NbC (niobium(IV) carbide) (space group P6$_3$/mmc, hexagonal), (0001)-oriented surface, 8.9 Å film by revPBE (remark: doubtful: it includes the strain energy of another functional's geometry) => surface energy 1.5 J/m²; vs expt.: NbC (Fm-3m): mean surface energy = 2.35 J/m²
beta-tin(IV) nitride(0001) surface, 8.6 Å film by GGA-PBE (remark: doubtful: it includes the strain energy of another functional's geometry) => surface energy 1.5 J/m²
AlNbO$_4$ (aluminium niobate) (space group Pnc2, orthorhombic), (010)-oriented surface, 6.9 Å film by GGA-PBEsol => surface energy 1.8 J/m²
TaVP2 (space group Imm2), (010) surface, 8.2 Å film by GGA-PBE => surface energy 2.7 J/m²
Mg$_2$ZnO$_3$(10$\bar{1}$0) surface (space group P$\bar{3}$m1, trigonal), 5.2 Å film by GGA-PBEsol => surface energy 2.3 J/m²
IrCu$_2$Al$_3$(100) surface (space group Cmmm, orthorhombic), 8.4 Å film by PET-MAD-S 1.6 (machine-learned potential) => surface energy 1.3 J/m²
CoNiSi$_2$(010) surface (space group Pmc2$_1$, orthorhombic), 17.3 Å film by GGA-PBEsol => surface energy 3.3 J/m²
Pt2Mo-type MoNi$_2$(110) surface, 4.2 Å film by GGA-PBE (remark: doubtful: it includes the strain energy of another functional's geometry) => surface energy 2.1 J/m²
GaAlNAs(11$\bar{2}$0) surface (space group R3m, rhombohedral), 3.6 Å film by r2SCAN+rVV10 (remark: doubtful: it includes the strain energy of another functional's geometry) => surface energy 0.4 J/m²
monoclinic HfO2 (space group P21/c), (001) surface, 10.6 Å film by r²SCAN => surface energy 1.7 J/m²
ordered CdSe$_{0.5}$Te$_{0.5}$(11$\bar{2}$0) surface (space group P3m1, trigonal), 11.3 Å film by PET-MAD-S 1.6 (machine-learned potential) => surface energy 0.3 J/m²
SnF$_2$ (tin(II) fluoride) (space group P4$_1$2$_1$2, tetragonal), (001)-oriented surface, 10.6 Å film by SCAN (remark: doubtful: it includes the strain energy of another functional's geometry) => surface energy 0.2 J/m²
ordered Ge$_{0.5}$Si$_{0.5}$O$_2$(110) surface (space group C222$_1$, orthorhombic), 15.0 Å film by vdW-DF-cx (remark: doubtful: it includes the strain energy of another functional's geometry) => surface energy 1.2 J/m²
Ag (elemental silver) (space group Fm$\bar{3}$m, cubic), (111)-oriented surface, 11.7 Å film by GGA-PBEsol => surface energy 1.0 J/m²; vs expt.: Ag (Fm-3m): mean surface energy = 1.14 J/m² (crystal-vapour)
wurtzite zinc telluride(10$\bar{1}$0) surface, 7.4 Å film by GGA-PBEsol => surface energy 0.3 J/m²; vs expt.: ZnTe (F-43m): surface energy = 0.56 J/m² ((110) face, fracture energy, fracture experiments)
β-NaFeO2-type magnesium silicon nitride(100) surface, 5.3 Å film by CHGNet 0.3.0+D3(BJ) (machine-learned potential) => surface energy 1.9 J/m²
BeCo$_2$Si(110) surface (space group Fm$\bar{3}$m, cubic), 5.6 Å film by GGA-PBEsol => surface energy 2.7 J/m²
Ti$_2$VC$_3$(001) surface (space group Immm, orthorhombic), 18.0 Å film by GGA-PBEsol => surface energy 3.7 J/m²
ZrVWC2 (space group R3m), (11-20) surface, 4.6 Å film by SevenNet-l3i5 (machine-learned potential) => surface energy 3.1 J/m²
gray antimony (Sb), (11$\bar{2}$0)-oriented surface, 4.4 Å film by LDA (remark: doubtful: it includes the strain energy of another functional's geometry) => surface energy 0.4 J/m²
CuBiOTe (space group P4/nmm), (100) surface, 4.0 Å film by PET-OMAD-S (machine-learned potential) => surface energy 0.4 J/m²
TiO2 (space group P6222), (11-20) surface, 6.7 Å film by r²SCAN => surface energy 0.6 J/m²; vs expt.: TiO2 (rutile, P42/mnm): mean surface energy = 2.2 J/m² (surface enthalpy)
Nb$_3$VN$_4$(11$\bar{2}$0) surface (space group P$\bar{6}$m2, hexagonal), 7.3 Å film by SevenNet-l3i5 (machine-learned potential) => surface energy 1.6 J/m²
C16 Zr$_2$Ni(101) surface, 10.2 Å film by r²SCAN (remark: doubtful: it includes the strain energy of another functional's geometry) => surface energy 1.9 J/m²